Formula	Symmetry	System	Method	Remark	Result
RuTlOCl4	-	sheet	PBEsol+DMFT	-	maximum PM-phase persistent d-shell moment 0.131 μ_B; max. instantaneous d moment 1.604 μ_B
rhombohedral NiPdF6	R-3	-	TASK	-	largest local spin magnetic moment μ_spin 1.777 μ_B
MgGa2	P63/mmc	(0001) surface, 13.6 Å film	optB88-vdW	-	work function φ 4.45 eV
monoclinic Sn2Au9Ca3	C2/m	Sc-for-Ca substitution (18-fold site), 1 in 6	PBEsol	-	energy of substitution 0.00 eV
tetragonal Nb2TiGe2	P4/mbm	-	r2SCAN	-	lattice constant a 6.782 Å; lattice parameter c 3.567 Å; crystal density 7.673 g cm⁻³; avg. NN distance r_NN 2.591 Å; average distance from Ti to its 4 nearest neighbors 2.648 Å
Nb3Ag2	Fmmm	-	HSE06	-	mean density of states in a window of roughly ±0.4 eV centred on E_F 0.516 states/eV per atom
tetragonal LaCaBa	P4/nmm	neutral Ca-on-La antisite defect, 24-atom cell	HSE12s	-	mean density of states in a window of roughly ±0.4 eV centred on E_F 1.273 states/eV per atom
tetragonal Nb5Se4	I4/m	Mo-for-Nb substitution (7-fold site), 1 in 15	rMS-RPBEl	-	mean density of states in a window of roughly ±0.4 eV centred on E_F 0.564 states/eV per atom
cubic CeSb(001)	Fm-3m	15.7 Å film	PBEsol+SOC	doubtful	surface energy 0.68 J/m2
tetragonal BiBa7Sb2O2	I4/mmm	neutral Sb vacancy defect, 24-atom cell	HSE06	doubtful	mean density of states in a window of roughly ±0.4 eV centred on E_F 0.494 states/eV per atom
monoclinic CaLi2Br4	C2/m	-	r2SCAN	-	volume per atom 28.7 Å3/atom
monoclinic ordered Ga0.2Al0.8P0.4Sb0.6	Cm	Ge-for-Sb substitution (next to 2 Al and 2 Ga), 1 in 9	r2SCAN	-	lattice constant a 7.173 Å; unit-cell parameter b 20.74 Å; lattice parameter c 4.094 Å; average distance from the dopant site to its 4 nearest neighbors 2.460 Å; lattice volume change on a per-atom basis -1.476 %
MgHgS2	Cm	(010) surface, 5.7 Å film	PBEsol	-	IP 5.75 eV
rhombohedral ordered W0.5Mo0.5S1.5Te0.5	R3m	I-for-Te substitution, 1 in 4	rVV10	doubtful: the cell isn't fully relaxed	calculated largest gap near E_F 0.288 eV; calculated energy gap between occupied and unoccupied states 0.000 eV
orthorhombic Ag2Au(100)	Immm	10.0 Å film	PBEsol+D3	-	work function φ 4.60 eV
CsRb3Zn2Sn2	Pm	Li substituting for Zn, 1 in 8	MACE-MPA-0 (machine-learned potential)	-	energy of substitution -0.03 eV